Calculated properties

When Au3GeP7 [P21/m] is calculated with DFT (r2SCAN), the N_5d(EF) of Au in states/(eV·Au atom) is 0.045, the N_4s(EF) of Ge in states/(eV·Ge atom) is 0.043, the N_4p(EF) of Ge in states/(eV·Ge atom) is 0.021 and the N_3p(EF) of P in states/(eV·P atom) is 0.059.